Calculated properties

formula, system, functional, remark, result
Ir(111) whose terrace holds 8.8 F atoms per nm², "etch step *IrF4 + *F → IrF5(g) (the Ir is an adatom, and takes F from the terrace), cell area 1.02 nm²", rev-vdW-DF2//r2SCAN+rVV10, not checked against measurements; its electronic state is in doubt; the open-shell product is less sure, product desorption energy 2.90 eV
a-InGaZnO (In:Ga:Zn = 4:2:3), hydroxyl's O at interstitial H (charge +1), r2SCAN meta-GGA, such values missed their lab check; a learned potential made the glass; some sites aren't minima in HSE06; some sites include a lasting rearrangement of the glass, mean magnitude of the ¹⁷O quadrupolar coupling constant C_Q over the 6 sites coordinated by 1 In and 2 Zn 5.47 MHz
"splitting of Zn(OH)(H2O)2-OIn(OH)2(H2O) at the Zn-O linkage by aqueous H3PO4 etchant (cluster model for IGZO, ITO and other In, Ga, Zn or Sn oxides)", "3 additional explicit waters, etchant concentration 1 mol L⁻¹, via initial coordination of the entering ligand to the metal, not the lowest route located", PBE0-D3(BJ)/SMD//B3LYP-D4, "this method missed its lab check; the metal has fewer neighbors than in many solids, so may react far more easily than its film; the metal may hold too few waters; ωB97M-V's barriers on metals are below measured ones; forms with a further bridge, which can be much lower, were left out", "overall free-energy barrier ΔG‡ (25 °C, largest climb from the reactants or any earlier minimum) 38.2 kJ/mol"
the reaction Mo(OH)Cl4* → MoOCl4* + H* on Si-terminated tetragonal MoSi2(112), -, harmonic transition-state theory on rev-vdW-DF2, this method missed its lab check on barriers; the surface itself rearranges, log10 of the reverse reaction rate per site in s⁻¹ at unit coverages and 300 °C 2.7
gaseous WBr2⁻, "sextet, anion of: tungsten dibromide", B2GP-PLYP-D3(BJ)//ωB97X-D3(BJ), a ground state's spin is unsure, ΔE_elec (quartet − sextet) 0.19 eV
uncovered TiN(100) vs. amorphous Si3N4 functionalized with NH2 at 4.3/nm² and NH at 4.3/nm², "initial uptake of (2,4-dimethylpentadienyl)(ethylcyclopentadienyl)ruthenium after the inhibitor trimethoxy(propyl)silane (100 Pa; a layer with a one-molecule gap in each cell wherever it stays), precursor supplied at 10 Pa", transition-state theory on optB88-vdW//r2SCAN+rVV10 (no better than guessing on published processes), "r2SCAN+rVV10 missed its lab check on sticking probabilities; first steps on ideal surfaces, not a film's selectivity; one patch of a glass that a learned potential made; the limits are for a further step that takes 1 s or no time; the slab has a lower form; this approach missed its lab check on selectivity", lower limit of log10(uptake rate on TiN(100) / uptake rate on Si3N4) at 250 °C 4.9; lower limit of log10(uptake rate on TiN(100) / uptake rate on Si3N4) at 350 °C 1.1; upper limit of the common logarithm of the ratio of the uptake rate on the (100) surface of TiN to that on Si3N4 at 250 °C 6.7; upper limit of the common logarithm of the ratio of the uptake rate on the (100) surface of TiN to that on Si3N4 at 350 °C 4.6
amorphous Al2O3 with 7.2 OH/nm², "tetrakis(dimethylamido)molybdenum adsorbed on a full inhibitor layer of acetylacetone (enol) (bound by Hacac + OH* → C5H7O2* + H2O; 3.6 per nm²), less one molecule per cell,, supercell area of 1.11 nm²", transition-state theory on rev-vdW-DF2//r2SCAN+rVV10, not checked against measurements; one patch of a glass that a learned potential made; the slab has a lower form; with estimated vibrations, common logarithm of k_des in s⁻¹ for the molecularly adsorbed species leaving intact at 150 °C 12.5
Mn at the (11-21)[1-100] symmetric tilt grain boundary of hcp Ru, 1 solute atom per 0.84 nm², RPBE, only its sign in r2SCAN was checked against measurements, "change in Griffith work of interfacial separation per solute atom (Rice-Wang, negative if embrittling), solute at the energetically preferred site on either fracture surface -0.50 eV"
"ZnO, layered hexagonal, buckling suppressed by constraint, Be dopant on 33.3% of cation sites", "fully relaxed, single Zn32Be16O48 SQS", HSE06 on r2SCAN+rVV10 geometries, this method missed its lab check, calculated bandgap (counting any defect levels) 3.6 eV
CH2CH* decomposition to CH2* + CH* on an Al-terminated γ-TiAl(110) slab, -, harmonic transition-state theory on rev-vdW-DF2, this method missed its lab check on barriers, log10(kf/s⁻¹) at 200 °C 4.6; log10(kf/s⁻¹) at 300 °C 6.1; log10(kf/s⁻¹) at 400 °C 7.2; log10 of the reverse reaction rate per site in s⁻¹ at unit coverages and 300 °C -1.2
V_Zn–H complex near the a-Al2O3/a-InGaZn4O7 interface, "a-InGaZn4O7 side of interface 1, d = 2.4 Å", HSE06 hybrid DFT, one site in one model; this method missed its lab check, "one third of the trace of the 17O hyperfine tensor A, atom with the most spin, charge state 0 -54.4 MHz"
amorphous TiO2 with 4.1 OH/nm², "reaction O-H* + Hf(NMe2)4 → O-Hf(NMe2)3* + HNMe2 (Hf(NMe2)4 = tetrakis(dimethylamido)hafnium) at a full inhibitor layer of (dimethylamino)trimethylsilane (bound by SiMe3(NMe2) + H* → SiC3H9* + C2H7N; 3.4 per nm²), less one molecule per cell,, A = 1.46 nm², P = 10 Pa", transition-state theory on rev-vdW-DF2//r2SCAN+rVV10, not checked against measurements; one patch of a glass that a learned potential made; with estimated vibrations, "common logarithm of the net per-site reaction rate in s⁻¹ at 150 °C, competition from other reactions ignored 1.6; common logarithm of the net per-site reaction rate in s⁻¹ at 250 °C, competition from other reactions ignored 0.1; common logarithm of the net per-site reaction rate in s⁻¹ at 350 °C, competition from other reactions ignored -0.9"
a-InGaZnO (In:Ga:Zn = 10:1:1), "Zn atom (bonded to 4 O at 1.89 to 2.24 Å), quenched sample no. 2, free of defects", r2SCAN with semicore states, such values missed their lab check; a learned potential made the glass, ⁶⁷Zn C_Q 30.6 MHz
an O vacancy in amorphous In-Ga-Zn oxide (In:Ga:Zn = 2:1:3), 162-atom sample no. 6, HISS + transition-state theory with r2SCAN prefactors, a learned potential made the glass; not checked against measurements; the highest saddle's energy is only estimated, "log10 D (cm²/s) at 100 °C, q = +2 -22.0; log10 D (cm²/s) at 200 °C, q = +2 -17.8; log10 D (cm²/s) at 300 °C, q = +2 -15.0; log10 D (cm²/s) at 400 °C, q = +2 -13.1"
a free-standing (100) film of 8 cation layers cut from tetragonal (P42/nmc) ZrO2, "indexed on a 3.6 × 3.6 × 5.2 Å cell, with 3 HF taken up on each face per 37 Å² cell", r2SCAN on r2SCAN+rVV10 geometries, not checked against measurements; it may have no barrier to the lower form; sensitive to the arrangement of H; only metastable, abs. face-to-face vacuum-level offset 0.33 eV
gas-phase reaction Sn(OMe)4 + H2S → Sn(OMe)3(SH) + MeOH, -, transition-state theory on ωB97M(2)//PBE0-D3(BJ), not checked against measurements; the reactants first form a complex; the barrier from the reactants' complex may be much higher, "log10(k_obs/s⁻¹) under pseudo-first-order conditions, 100 Pa co-reactant, 200 °C 1.6; log10(k_obs/s⁻¹) under pseudo-first-order conditions, 100 Pa co-reactant, 300 °C 1.7; log10(k_obs/s⁻¹) under pseudo-first-order conditions, 100 Pa co-reactant, 400 °C 1.8"